At the LC-ωPBE-D3(BJ)/SMD//B3LYP-D4 level, the aqueous cleavage of the Hf-O bond of Hf(OH)3-OHf(OH)3 (a cluster model of HfO2) by acid hydrolysis with H3O⁺ (no further explicit waters, etchant at 1 mol/L, hydrolysis) (remark: this method missed its lab check; the change with temperature is unreliable; the metal has fewer neighbors than in many solids, so may react far more easily than its film; the metal may hold too few waters; with so few waters the separated reactants lie too high, so the etchant seems too reactive; ωB97M-V's barriers on metals are below measured ones; forms with a further bridge, which can be much lower, were left out) shows a log10 of the Eyring rate per bond in s⁻¹ (80 °C, 1 mol/L of etchant) of 3.4 and a log10 of the Eyring rate per bond in s⁻¹ (160 °C, 1 mol/L of etchant) of 5.0.
According to r²SCAN-D4/SMD//B3LYP-D4, HF2⁻ attack on a Sc(OH)2(H2O)-NHSc(OH)2(H2O) cluster representing ScN with Sc–N bond rupture in aqueous medium (explicit solvation by 3 further H2O, 1 mol dm⁻³ etchant, mechanism in which the metal first coordinates the new ligand) (remark: this method missed its lab check; the change with temperature is unreliable; the metal has fewer neighbors than in many solids, so may react far more easily than its film; the metal may hold too few waters; ωB97M-V's barriers on metals are below measured ones; forms with a further bridge, which can be much lower, were left out) has a log10 of the Eyring rate per bond in s⁻¹ (80 °C, 1 mol/L of etchant) of 6.5.
At the PBE0-D3(BJ)/SMD//B3LYP-D4 level, the aqueous cleavage of the B-O bond of B(OH)2-OSi(OH)3 (a cluster model of borosilicate glass) by water (helped by H2PO4⁻) (3 further explicit waters, etchant at 1 mol/L, associative path) (remark: this method missed its lab check; the change with temperature is unreliable) shows a log10 of the Eyring rate per bond in s⁻¹ (80 °C, 1 mol/L of etchant) of 7.6 and a log10 of the Eyring rate per bond in s⁻¹ (160 °C, 1 mol/L of etchant) of 6.5.
At the DLPNO-CCSD(T)/CBS//B3LYP-D4 plus ωB97M-V/SMD solvation level, the aqueous cleavage of the B-O bond of [B(OH)F2-OSiH3]⁻ (a cluster model of borosilicate glass) by F⁻ (3 further explicit waters, etchant at 1 mol/L, dissociative path) (remark: this method missed its lab check; the change with temperature is unreliable; continuum solvation is poor at so high a charge) shows a log10 of the Eyring rate per bond in s⁻¹ (80 °C, 1 mol/L of etchant) of -8.5.